{"formula": "Ba₂MgAs₂", "sg": "Cmc2₁, no. 36", "case": "cobalt incorporated on the magnesium sublattice (Co(Mg))", "xc": "hybrid DFT (HSE06)", "ε(−1/0) − Ev [eV]": 1.01, "Ec − ε(−1/0) [eV]": 0.45}
{"formula": "InGa₂As₃", "sg": "Cc, no. 9", "case": "magnesium incorporated on the gallium sublattice (Mg(Ga)), Wyckoff position 4a (0.5, 0.25, -0.0)", "xc": "r²SCAN+rVV10 with HSE06 band edges", "ε(−1/0) − Ev [eV]": 0.02, "Ec − ε(−1/0) [eV]": 0.99}
{"formula": "ordered SrSe₀.₇₅S₀.₂₅", "sg": "R3̄m, no. 166", "case": "sulfur interstitial (Sᵢ)", "xc": "DD-RSH-CAM", "remark": "further charges may be stable", "ε(−2/0) − Ev [eV]": 3.29, "Ec − ε(−2/0) [eV]": 0.49}
{"formula": "Ca2Al2O5", "sg": "Ima2", "case": "N on O's site, site 8c at 0.14 0.06 0.48", "xc": "hybrid DFT (HSE06)", "ε(0/+2) − Ev [eV]": 0.96, "Ec − ε(0/+2) [eV]": 4.40, "ε(−1/0) − Ev [eV]": 1.98, "Ec − ε(−1/0) [eV]": 3.38}